TiCpNCl3 adsorbed on N/Ti-terminated TiN(100); r2SCAN+rVV10//rev-vdW-DF2 (remark: the same calculation in rev-vdW-DF2 missed its lab check); E_form (ref. Ti(s), CH₄(g), HCl(g), NH₃(g), H₂(g)): -1.50 eV
amorphous In-Zn oxide (In:Zn = 1:1), O atom (bonded to 1 In and 3 Zn; 3.96 Å from the defect) at an O vacancy holding one H (charge -1; as H on metal; the missing O was bonded to 2 In and 1 Zn; nearest metals In at 1.9 Å, Zn at 2.1 Å, In at 2.2 Å, In at 3.2 Å and Zn at 3.6 Å); r2SCAN meta-GGA (remark: such values missed their lab check; a learned potential made the glass; the structure isn't a minimum in HSE06; it may ionize in a larger cell; metals trap two of the electrons, and in HSE06 such forms are almost never as stable as charge +1); nuclear quadrupole coupling constant C_Q of ¹⁷O: -1.75 MHz; quadrupolar asymmetry: 0.51
α-cristobalite SiO₂(101) with 4.9 F atoms per nm², reaction Si* + F* + CH3OH(g) → Si(OCH3)* + HF(g) at a top Si atom (originally bonded to 3 O and 1 F), surface area of 1.63 nm² per cell; r2SCAN+rVV10 (remark: not checked against measurements); ligand-uptake reaction energy: 0.28 eV
gas-phase dissociative electron attachment e⁻ + AlMe(O2CH) → Al(O2CH) + CH3⁻; CCSD(T)//ωB97X-D3(BJ) (remark: not checked against measurements); thermochemical threshold Eth(0 K): 1.77 eV
an isolated pair of neutral F and W atoms, lowest electronic state found, relative to the separate atoms; scalar-relativistic LDA (remark: not checked against measurements; lacks spin-orbit coupling, which matters here); interatomic potential at 0.8 Å: 160.5 eV; interatomic potential at 0.9 Å: 92.33 eV; interatomic potential at 1 Å: 52.44 eV; interatomic potential at 1.1 Å: 28.42 eV; interatomic potential at 1.2 Å: 13.69 eV; interatomic potential at 1.3 Å: 4.749 eV
ZrO₂:La (Pca2₁, 6.25% cation-site substitution, 1.56% of O sites vacant for charge balance), cell and ions relaxed to zero stress, single Zr₃₀La₂O₆₃ SQS cell, single-domain state, 1 along the long axis, 3 along P measured from the fluorite phase; r2SCAN+rVV10 (remark: not checked against measurements); 33 component of the piezoelectric strain tensor d: -2.9 pm/V; 31 component of the piezoelectric strain tensor d: -2.5 pm/V; 32 component of the piezoelectric strain tensor d: -3.6 pm/V; 15 component of the piezoelectric strain tensor d: -3.8 pm/V; 24 component of the piezoelectric strain tensor d: 8.3 pm/V; film piezoelectric modulus d33,f under substrate clamping, along c: -4.89 pm/V
gallium–iodine neutral-atom pair in isolation, lowest-energy state found, with respect to the isolated atoms; scalar-relativistic CCSD(T) (remark: not checked against measurements); interatomic potential at 2.2 Å: -2.782 eV
near-interface oxygen vacancy in a-HfO₂/a-InGaZnO₄, 0.7 Å from interface 2 in a-HfO₂, coordinated by 2 Hf and 1 Zn; HSE06 hybrid DFT (remark: one site in one model); net spin polarization N↑ − N↓ in charge state 0: 0.00 μ_B; shortest interatomic distance across the vacant site, Zn-Hf, for charge state q = 0: 3.29 Å